Calculated properties

InAlN2 (I-42d, No. 122), compare: mixture
functional: PBEsol against the same mixture
formation energy with respect to competing phases (PBEsol): 29 meV/atom